We ran transition-state theory on PBEsol with r2SCAN+rVV10's prefactor on a single Au adatom at a close-packed step of Mo(110) (remark: the same calculation in r2SCAN+rVV10 missed its lab check on barriers) and found that its terrace hopping rate per path at 25 °C is 1.3e+08 s⁻¹, its terrace hopping rate per path at 100 °C is 7.6e+08 s⁻¹, its terrace hopping rate per path at 250 °C is 5.5e+09 s⁻¹ and its terrace hopping rate per path at 400 °C is 1.6e+10 s⁻¹. When gaseous MnMe2 (name: dimethylmanganese) is calculated with ωB97M-V//ωB97X-D3(BJ) (remark: spin-contaminated), the weight of C-centered 2p orbitals in the vertical-ionization hole orbital is 88 %, the weight of C-centered 2s orbitals in the vertical-ionization hole orbital is 6 %, the fraction of the vertically ionized orbital outside the occupied free-atom shells is 4 % and the rms radius of the orbital vacated by ionization without geometry relaxation is 2.1 angstrom. When a surface O atom (bonded to H and Si, and to Zr of the adsorbate; level with the adsorbate-free surface's top heavy atom) beside reacted Zr(NMe2)4 (turned into C8H26N4Zr (with H2 from the slab, on O)) on hydroxylated α-cristobalite SiO$_{2}$(101) (single silanols, 4.9 OH/nm²) (θ = 0.61 nm⁻²) is calculated with r2SCAN ΔSCF on r2SCAN+rVV10 geometries (remark: its lab check passed, but had no case like this; other products may be lower), the E$_{B}$(O 1s) (adsorbate-free surface E$_{vac}$ = 0, calibrated to one experimental line) is 539.28 eV, the O 1s core-level shift with respect to the substrate line is 1.30 eV, the initial-state term of ΔE$_{B}$(O 1s) relative to the substrate line is 1.17 eV and the O 1s core-level shift from the substrate line (final-state part only) is 0.13 eV. When an extra Mg atom in porous OSG (SiCOH) with CH3:Si = 2:3 (E$_{F}$ = (E$_{VBM}$ + E$_{CBM}$)/2) is calculated with HSE06 on r2SCAN geometries (remark: not checked against measurements; the glass is a bond-switching model), the equilibrium charge state is 2 e. When the reaction AsH3(g) + CH3* → AsH2* + CH4(g) (exchange with a surface group; the molecule's H atom bonds to the surface group's C atom, and the rest of the molecule stays on the surface) at a surface In atom on otherwise bare InP(001)(2×4) mixed-dimer surface (H adsorbed on a neighbouring P atom, 2.77 nm² slab cell) is calculated with rev-vdW-DF2//r2SCAN+rVV10 (remark: not checked against measurements), the energy barrier measured from the adsorbed state is 1.26 eV, the ΔE$_{TS}$ with reactants at infinite separation as reference is 1.03 eV, the reverse reaction barrier relative to the adsorbed product state is 2.14 eV and the energetic span of the reaction path, desorption included (largest rise from any state to a later one) is 1.26 eV. We ran r2SCAN on an H atom (neighbours Zn at 1.74 Å (which has 4 O), In at 2.08 Å (5 O), In at 2.09 Å (5 O); nearest O at 2.58 and 2.72 Å) at an O vacancy holding one H (charge 0; as H on metal; the missing O was bonded to 3 In and 1 Zn; nearest metals Zn at 1.6 Å, In at 2.1 Å, In at 2.2 Å, In at 3.6 Å and In at 3.6 Å) in In-Ga-Zn oxide (amorphous, 4:1:1 metal atomic ratio) (remark: a learned potential made the glass; this form is never the stable one in HSE06) and found that its local s spin magnetization inside the PAW sphere is 0.002 electrons. We ran ωB97M-V//ωB97X-D3(BJ) on gaseous SbH2Me (name: dihydrido(methyl)antimony) and found that its positive-ion energy change on relaxing from the neutral's geometry is -0.52 eV. When a polycrystalline hcp Ru interconnect line with a 1 nm nonconducting liner (trench twice as deep as wide, 295 K, diffuse walls, grain length three times the conductor's width) is calculated with PBEsol + a Boltzmann-Landauer line model (remark: not checked against measurements; some of the line model's inputs missed their lab checks; the grain boundaries' resistance may not be converged), the resistance per unit length for a 12 nm wide trench is 513 Ω/μm. When the reaction Mo(NMe2)4 → MoC8H24N4* (in which the surface's N-Si bond parts; Mo(NMe2)4 = tetrakis(dimethylamido)molybdenum) on a-Si$_{3}$N$_{4}$ slab terminated by NH$_{2}$ (4.3 nm⁻²) and NH (4.3 nm⁻²) (A = 1.16 nm² per cell) is calculated with r2SCAN+rVV10 (remark: this method missed its lab check on barriers; a structure isn't fully relaxed; its edge-sharing tetrahedra may be unusually reactive; one patch of a glass that a learned potential made; the adsorbed and transition states count from slightly different forms of the surface; the slab has a lower form), the reaction barrier from the adsorbed state is 1.44 eV. When slip by 1/2[1-10] on (111) in GaAs [F-43m] (in the shuffle set, under 2% compressive biaxial strain in the plane) is calculated with HSE06 on r2SCAN geometries (remark: not checked against measurements), the unstable SFE with both in-plane and out-of-plane relaxation is 1206 mJ/m². When the reaction TaF$_{5}$* + H* → TaF$_{4}$* + HF* on Al-terminated Al$_{3}$Ta(110) is calculated with r2SCAN+rVV10//rev-vdW-DF2 (remark: this method puts whole depositions too far uphill), the surface reaction energy ΔE, each adsorbate in its own cell is 1.38 eV. When the gas-phase dissociative electron attachment e⁻ + W(O)H2 → WH2⁻ + O is calculated with r2SCAN-D4//ωB97X-D3(BJ) (remark: not checked against measurements), the minimum energy thermochemically required for the reaction at 0 K is 6.94 eV. We ran ωB97X-D3(BJ) on gaseous WO2(OMe)2⁻ (doublet, anion of: dimethoxodioxotungsten) and found that its stockholder (Hirshfeld) charge on W is 0.61 e, its Hirshfeld charge q per single-atom O ligand on the central W is -0.49 e, its minimum Hirshfeld charge of any OMe ligand is -0.34 e, its most positive Hirshfeld fragment charge of a methoxo (OCH₃) ligand is -0.29 e, its spin population (Hirshfeld) of the tungsten atom is 0.82 and its Hirshfeld spin population of each monatomic O ligand on the central W is 0.01. We ran transition-state theory on r2SCAN+rVV10 on (1-ethyl-1,4-cyclohexadiene)(ethylbenzene)ruthenium adsorbed on a full inhibitor layer of pyridine (bound by pyridine → C5H4N* + ½ H2; 4.5 per nm²), less one molecule per cell, on clean (100) surface of TiN (A = 1.78 nm² per cell) (remark: not checked against measurements; its electronic state is in doubt; with estimated vibrations) and found that its log10 k$_{des}$ (k$_{des}$ in s⁻¹) for desorption of the intact molecule at 150 °C is 12.7. We ran HSE06 on r2SCAN geometries on an In atom (bonded to 5 O at 2.08 to 2.26 Å) in In-Ga-Zn oxide (amorphous, 5:1:6 metal atomic ratio) (undefected host, quenched structure no. 4) (remark: such values missed their lab check, which had only other elements; a learned potential made the glass; the sign means little, as η is near 1) and found that its ¹¹⁵In C_Q is 143 MHz. We ran r2SCAN on a Ga atom (bonded to 4 O; 3.40 Å from the defect) at interstitial H (charge -1; as H on metal; nearest metals In at 1.9 Å, In at 2.2 Å, Ga at 2.6 Å, Ga at 2.6 Å and Zn at 2.8 Å) in InGaZnO$_{4}$ in the amorphous phase (remark: not checked against measurements; a learned potential made the glass; usually not the lowest form at this charge; without the cell's charged background, about 0.2 eV higher per unit of positive charge; with the core hole its sign may differ) and found that its initial-state chemical shift of the Ga 1s binding energy from its mean in the defect-free film is 0.08 eV and its initial-state gallium 1s core-electron binding energy minus that of the same atom without the defect is -0.01 eV. We ran transition-state theory on HSE06-D3(BJ)//r2SCAN+rVV10 on the reaction F* + H* → HF(g) (recombinative desorption) at two bonded surface atoms (Si-F and Ge-H) on Si(110) (rest of the surface covered with H) (in-plane supercell area of 1.25 nm²) (remark: r2SCAN+rVV10 missed its lab check on barriers; the products lie above the transition state) and found that its decadic logarithm of the unimolecular rate constant in s⁻¹ for barrier crossing at 400 °C is -7.1, its decadic logarithm of the unimolecular rate constant in s⁻¹ for barrier crossing at 600 °C is -2.4, its decadic logarithm of the unimolecular rate constant in s⁻¹ for barrier crossing at 800 °C is 0.6 and its decadic logarithm of the unimolecular rate constant in s⁻¹ for barrier crossing at 1000 °C is 2.6. When the gas-phase reaction GeMe3(tBu) → GeMe3 + tBu is calculated with CCSD(T)//PBE0-D3(BJ), the enthalpy of bond dissociation at 298 K is 312.1 kJ mol⁻¹. We ran HSE06-D3(BJ)//r2SCAN+rVV10 on the reaction O-H* + hexyne → O-(hexyne·H)* (hexyne = 3-hexyne) on amorphous MoO3 with 4.1 OH per nm² (a model of molybdenum's native oxide) (1.46 nm² cell) (remark: not checked against measurements; a structure isn't fully relaxed; one patch of a glass that a learned potential made) and found that its reaction energy from the separated reactants to the adsorbed products, with the surface annealed is -1.75 eV. When wurtzite GaN doped with Sc (25% of all cation sites), with the dopants filling adjacent c-planes in sequence (fully relaxed Ga$_{36}$Sc$_{12}$N$_{48}$ supercell) is calculated with HSE06 (remark: not checked against measurements), the thickness-extensional coupling factor squared, k_t² is 2.0 %. We ran transition-state theory on HSE06-D3(BJ)//r2SCAN+rVV10 on the reaction O-H* + Ru(EtCp)2 → O-Ru(EtCp)* + EtCpH (Ru(EtCp)2 = bis(ethylcyclopentadienyl)ruthenium) at a full inhibitor layer of butanethiol (bound by BuSH + OH* → C4H9S* + H2O; 3.0 per nm²), less one molecule per cell, on hydroxylated m-ZrO$_{2}$($\bar{1}$11), bridging OH coverage 4.5 nm⁻² (cell footprint 1.33 nm², gas pressure set to 10 Pa) (remark: not checked against measurements; from a constrained structure, not a true saddle; other bonds change too; with estimated vibrations) and found that its log10(r$_{net}$ / s⁻¹) per site at 150 °C, competing reactions neglected is -21.0, its log10(r$_{net}$ / s⁻¹) per site at 250 °C, competing reactions neglected is -17.0 and its log10(r$_{net}$ / s⁻¹) per site at 350 °C, competing reactions neglected is -14.6. We ran r2SCAN+rVV10 on vacancy-compensated Ca-doped Pca2₁ ZrO$_{2}$, Ca on 3.12% of cation sites and vacancies on 1.56% of O sites (Zr$_{31}$CaO$_{63}$ SQS (one configuration), (111) film strained biaxially by 0%, collective polarization reversal, anions crossing the cation planes, Pbcm-mediated) and found that its transition-state volume per cation is 33.47 Å³ and its computed E$_{g}$ (at the transition state) is 3.75 eV. When the gas-phase dissociative ionization e⁻ + Fe(chd)(CO)2 → Fe(CO)2⁺ + chd + 2 e⁻ (chd: 1,3-cyclohexadiene) is calculated with ωB97M-V//ωB97X-D3(BJ) (remark: not checked against measurements; a ground state's spin is unsure), the minimum energy thermochemically required for the reaction at 0 K is 8.02 eV. We ran r2SCAN on near-interfacial nitrogen vacancy in the SiO$_{2}$/GaN(1$\bar{1}$00) system (0.6 Å deep in GaN from interface 2, site coordinated by 3 Ga and 1 Si) (remark: one site in one model; the defect moves or rebonds away from this site; includes a wider rearrangement of the stack; not converged with the cell's size; the same calculation in HSE06 missed its lab check) and found that its defect effective U parameter centered on charge state +2 is -0.46 eV and its defect effective U parameter centered on charge state +1 is 2.03 eV.